Computed values

With transition-state theory with Eckart tunneling on r2SCAN-D4//ωB97X-D3(BJ), we obtain for the homogeneous gas reaction in which RhCl(PF3) oxidatively adds HF to afford RhHClF(PF3) (remark: the same calculation in ωB97M-V missed its lab check on rates; needs a change of spin, so may be far slower; another path, which needs no crossing of spins, may set the rate; may be far slower at low pressure) a log10 of the rate constant in cm³ molecule⁻¹ s⁻¹ (100 °C, singlet path, high-pressure limit) of -11.2, a log10 of the rate constant in cm³ molecule⁻¹ s⁻¹ (200 °C, singlet path, high-pressure limit) of -11.6, a log10 of the rate constant in cm³ molecule⁻¹ s⁻¹ (300 °C, singlet path, high-pressure limit) of -11.8 and a log10 of the rate constant in cm³ molecule⁻¹ s⁻¹ (400 °C, singlet path, high-pressure limit) of -12.0.

With r2SCAN ΔSCF on r2SCAN+rVV10 geometries, we obtain for a C atom (bonded to 3 H and C; one of 2 alike) of intact adsorbed iPrOH on clean (10$\bar{1}$0)-oriented GaN surface (adsorption density 1.01 nm⁻²) (remark: not checked against measurements; at best metastable, as a reacted form is lower) a core-level C 1s binding-energy shift (relative to C bonded to 3 H and C in gaseous iPrOH, a mean over 2 such atoms) of -0.65 eV, an initial-state part of the C 1s shift (relative to C bonded to 3 H and C in gaseous iPrOH, a mean over 2 such atoms) of 0.68 eV and a final-state (screening) part of the C 1s shift (relative to C bonded to 3 H and C in gaseous iPrOH, a mean over 2 such atoms) of -1.33 eV.

Calculations on the reaction Rh(C2H4)2(Cp)* → Rh(C2H4)(Cp)* + C2H4* on Rh(111) precovered with 5.1 O per nm² (surface cell area 1.57 nm²) with RPBE//rev-vdW-DF2 (remark: any barrier to entering the layer is left out; only an estimate, as no saddle converged) yield an energy of the transition state relative to the gas-phase reactant of 1.78 eV.

Calculations on the aqueous cleavage of the Si-Ge bond of SiH-Ge at a corner of a ten-atom cage cut from silicon and capped with H, as on a (111) face, with Si elsewhere (a cluster model of SiGe) by F⁻ (associative pathway, 3 additional explicit waters, etchant concentration 1 mol/L) with ωB97M-V/C-PCM//B3LYP-D4 (remark: this method missed its lab check; no saddle was found, so a constrained structure stands in for it) yield a Gibbs energy of the second transition state relative to the separated reactants (Si-Ge breaks, 25 °C) of 75.2 kJ/mol and a Gibbs energy of the third transition state relative to the separated reactants (Si-O forms, 25 °C) of 74.3 kJ/mol.

With r2SCAN-D4//ωB97X-D3(BJ), we obtain for the gas-phase dissociative electron attachment e⁻ + YH(NMe2)2 → Y(NMe2)2⁻ + H (remark: not checked against measurements) a thermochemical threshold energy at 0 K of 2.37 eV.

Calculations on a Ga atom (bonded to 4 O; 3.16 Å from the defect) at interstitial H (charge -1; as H on metal; nearest metals Zn at 1.7 Å, Ga at 1.7 Å, Ga at 3.2 Å, Ga at 3.3 Å and Ga at 3.4 Å) in amorphous Ga-Zn-O with Ga:Zn = 2:1 with HSE06 on r2SCAN geometries (remark: such values missed their lab check; a learned potential made the glass; usually not the lowest form at this charge; includes a lasting rearrangement of the glass) yield a quadrupole coupling C_Q of ⁷¹Ga of -12.0 MHz.

Calculations on a C-on-Si antisite adjacent to Si-site vanadium in 4H-silicon carbide (4H polytype, charge 0, C1 symmetry, local vibrational mode: the 5th highest of 6, mostly of atoms other than the defect's C, in a phonon gap) with r2SCAN meta-GGA (remark: its lab check passed, but had no case like this) yield a harmonic wavenumber of 680 cm-1, a harmonic wavenumber (¹³C in place of ¹²C at the defect's C) of 679 cm-1 and a harmonic wavenumber (¹³C in place of ¹²C at a C 1.69 Å from the defect's C) of 667 cm-1.

Calculations on the formation of Si(OH)$_4$ and Si$_2$H$_6$ from H$_2$O and Si(OH)$_3$(SiH$_2$SiH$_3$) in aqueous solution (1 mol dm⁻³ in pure water, undissociated forms, no explicit solvent) with ωB97M-V/SMD//B3LYP-D4 (remark: checked against only a few measurements) yield a Gibbs energy of reaction at 25 °C of -126.5 kJ/mol and an electronic energy of reaction of -108.6 kJ/mol.

With RPBE//rev-vdW-DF2, we obtain for the reaction Ni(CH2CHCH2)(Cp)* → Ni(CH2CHCH)(Cp)* + H* on Ni-terminated δ-Ni2Si(100) (axes b < a < c) precovered with 1.9 CH2CHCH2 per nm² (surface cell area 1.05 nm²) (remark: the layer rearranges into a higher form than its reference, and a lower one may exist; it binds differently on the clean surface) an energy of the transition state less that on the clean surface, both relative to the gas of 1.95 eV.

Calculations on an N atom (bonded to H and 2 C, and to Si of the surface) of intact adsorbed HNMe2 on amorphous SiO2 with 4.1 F per nm² (coverage 0.69 per nm²) with r2SCAN ΔSCF on r2SCAN+rVV10 geometries (remark: not checked against measurements; one small patch, and a learned potential made the glass; the surface is metastable, as it has a lower form) yield a core-level N 1s binding-energy shift (relative to N bonded to H and 2 C in gaseous HNMe2) of 2.08 eV, an initial-state part of the N 1s shift (relative to N bonded to H and 2 C in gaseous HNMe2) of 3.18 eV and a final-state (screening) part of the N 1s shift (relative to N bonded to H and 2 C in gaseous HNMe2) of -1.10 eV.

With r2SCAN+rVV10, we obtain for an O atom (in C2H5O; bonded to C, and to Hf of the surface) of reacted Si(OEt)4 (split into C6H15O3Si (on Hf and O) and C2H5O (on Hf)) on fluorinated monoclinic HfO2(001), with 7.6 bridging F per nm² (coverage 0.95 per nm²) (remark: one of several forms of this termination; the surface is metastable, as it has a lower form; other products may be lower) a bond length O-C of 1.41 Å, a bond length O-Hf (to the surface) of 1.93 Å and a height above the adsorbate-free surface's top heavy atom of 0.9 Å.

Calculations on an In atom (bonded to 5 O at 2.08 to 2.37 Å) in a-InGaZnO (In:Ga:Zn = 4:1:1) (melt-quench model no. 6, without defects) with HSE06 on r2SCAN geometries (remark: such values missed their lab check, which had only other elements; a learned potential made the glass) yield a quadrupole coupling C_Q of ¹¹⁵In of -293 MHz.

With HSE06 hybrid DFT, we obtain for La on Hf's site next to a vacancy of O in HfZrO4 (Pc) (polar orthorhombic phase, Hf and Zr in alternate (001) planes, charge 0, spin 1/2, on the O site with 2 Hf and 1 Zr at a mean 2.11 Å, about C1 symmetry, nucleus: La with 7 O at 2.30 to 2.82 Å, part of the defect, 3.7 Å from the atom with the most spin) (remark: the isotropic part lacks core polarization) a principal ¹³⁹La hyperfine value (smallest in size) of 324 MHz, a principal ¹³⁹La hyperfine value (middle in size) of 327 MHz and a principal ¹³⁹La hyperfine value (largest in size) of 452 MHz.

Calculations on the gas-phase oxidative addition Mo(EtCp)2 + H2O → MoH(EtCp)2(OH) with transition-state theory with Eckart tunneling on PW6B95-D3(BJ)//ωB97X-D3(BJ) (remark: the same calculation in ωB97M-V missed its lab check on rates; needs a change of spin, so may be far slower; another path, which needs no crossing of spins, may set the rate; may be far slower at low pressure) yield a log10 of the rate constant in cm³ molecule⁻¹ s⁻¹ (100 °C, singlet path, high-pressure limit) of -21.1, a log10 of the rate constant in cm³ molecule⁻¹ s⁻¹ (200 °C, singlet path, high-pressure limit) of -19.8, a log10 of the rate constant in cm³ molecule⁻¹ s⁻¹ (300 °C, singlet path, high-pressure limit) of -18.8 and a log10 of the rate constant in cm³ molecule⁻¹ s⁻¹ (400 °C, singlet path, high-pressure limit) of -18.1.

With RPBE on r2SCAN+rVV10 geometries, we obtain for (001)-oriented polar orthorhombic Hf$_{0.5}$Zr$_{0.5}$O$_2$ (space group Pca2_1) between short-circuited tantalum-terminated TaN(111) electrodes (8 cation planes thick, ordered alloy, rock-salt TaN strained to fit the film, abrupt single-domain model, polarization counted from cubic fluorite, with 1/2 O removed for each outermost cation at its top interface) (remark: not checked against measurements; an electrode reconstructed) a difference between the polarities in the two interfaces' mean electron barrier (polarized up minus down) of -0.72 eV and an energy difference between the polarities (polarized up minus down) of 0.26 J/m².

With RPBE ΔSCF on r2SCAN+rVV10 geometries, we obtain for a surface Cu atom (bonded to 9 Cu, and to Mo of the adsorbate; level with the adsorbate-free surface's top heavy atom) beside the adsorbed product of the step MoCl4* → MoCl3* + Cl* (earlier: MoCl5 dissociates at its bond to Cl) on bare Cu(111) (coverage 1.14 per nm²) (remark: its lab check passed, but had no case like this; the product may have lower forms) a core-level Cu 2p3/2 binding energy (from the Fermi level, calibrated to one measured line) of 932.63 eV and a core-level Cu 2p3/2 binding-energy shift (relative to the substrate's own line) of -0.18 eV.